DFT results

Compound  Symmetry  Case  Method  Remark  Result  expt.
Cd₂SeS  Cmmm  -  LDA  -  volume 26.6 Å³ per atom  -
anticotunnite Li₂O  -  As atom occupying an O lattice site (As_O), 1 in 16  SCAN  -  calculated widest band gap in the vicinity of the Fermi level 3.826 eV; calculated E_LUMO − E_HOMO 0.825 eV  undoped Li2O (Fm-3m): band gap 8.0 eV (single crystal)
CuHgF5  C2/m  Zn substituting for Cu, 1 in 4  HSE06  doubtful: the run may have ended in a false, metastable or unconverged electronic or spin state  calculated widest band gap in the vicinity of the Fermi level 1.774 eV; calculated E_LUMO − E_HOMO 0.000 eV; total magnetic moment per cell 1 μ_B; highest spin magnetic moment among all atomic sites 1.169 μ_B  -
VRhMn₂Se₈  P1̄  -  rev-vdW-DF2  -  formation energy -0.48 eV/atom  -
RhCu₈  I4/mmm  Li atom occupying a Cu lattice site (Li_Cu) (next to 10 Cu and 2 Rh), 1 in 24  HSEsol  -  N(E) within ~0.4 eV of E_F 0.275 states/eV per atom  -
SrCu  -  thin film exposing the (112̄0) face, about 8 Å thick, with Li for the outermost Cu  optB88-vdW  -  electron work function 3.02 eV  -
Ba2CoAgN  P4/mmm  B substituting for N, 1 in 6  BEEF-vdW  -  N(E) within ~0.4 eV of E_F 0.574 states/eV per atom  -
Cs₂SrZn₂S₄(010) surface  C2/m  6.1 Å film  PBEsol  -  γ_surf 0.56 J/m²  -
Na₂LaSbS₄  P2/m  -  HSE06  -  bulk elastic modulus 43 GPa  -
Sn₄GeSi₃  Amm2  Al atom occupying a Ge lattice site (Al_Ge), 1 in 4  HSE06  doubtful: it includes the strain energy of another functional's geometry  energy of substitution 0.68 eV  -
KAuBr₃(100) surface  C2/m  10.8 Å film  PBEsol  -  E_vac − E_CBM 4.86 eV  -
LaCuAuGe₂  I4̄m2  -  r2SCAN+rVV10+SOC  -  formation energy -0.64 eV/atom  -
BaPd₂InGe(100) surface  P4/nmm  9.0 Å film  WC  doubtful: it includes the strain energy of another functional's geometry  γ_surf 0.84 J/m²  -
L12 VPd₃  -  -  PBEsol+DMFT  -  largest lasting magnetic moment of any d shell in the paramagnetic regime 1.749 μ_B; instantaneous d-shell moment (maximum over sites) 2.451 μ_B  -
Hf₄TiC₂N₃  Immm  Cl atom occupying a C lattice site (Cl_C), 1 in 6  HSE06  -  N(E) within ~0.4 eV of E_F 0.270 states/eV per atom  -
BaHfSe3  Cmcm  (001) surface, 10.4 Å film  optB88-vdW  -  ionization energy 4.61 eV  -
TiIr2RhAl4  R-3m  (11-20) surface, 6.4 Å film  HISS  not the ground state; doubtful: it includes the strain energy of another functional's geometry  γ_surf 1.91 J/m²  -
CoPd(112̄0) surface  P6̄m2  6.6 Å film  PET-OMat-S (machine-learned potential)  -  γ_surf 1.73 J/m²  -
YSc₄GaN₆  P2/m  O atom occupying a N lattice site (O_N) (site 4 of 4), 1 in 12  r²SCAN  -  lattice parameter a 5.565 Å; b 3.200 Å; c 7.897 Å; average nearest-neighbor distance at the 6-coordinate dopant site 2.295 Å; lattice volume change on a per-atom basis -0.199 %  -
Ga₄AlP₃Sb₂  Cm  neutral Ga self-interstitial (Gaᵢ), 30-atom cell  PBEsol  -  calculated widest band gap in the vicinity of the Fermi level 0.669 eV; calculated E_LUMO − E_HOMO 0.000 eV  -
CaLaAuCu  F4̄3m  neutral antisite Au on the La sublattice (Au_La), 32-atom cell  HSE06  -  N(E) within ~0.4 eV of E_F 0.557 states/eV per atom  -
Co₃Pt  I4/mmm  neutral Co vacancy (V_Co) (site 3 of 3), 32-atom cell  r²SCAN  -  N(E) within ~0.4 eV of E_F 0.829 states/eV per atom; spin polarisation of the electronic states near the Fermi level -70.80 %; total magnetic moment per cell 48.2 μ_B; highest spin magnetic moment among all atomic sites 2.113 μ_B  -
Ti₃Cu₄Ge₂(101̄0) surface  P6̄2m  5.3 Å film  r2SCAN+rVV10  -  N(E) within ~0.2 eV of E_F 0.917 states/eV per atom  -
KIrS₂  P3̄m1  -  PBEsol  -  volume 19.9 Å³ per atom  -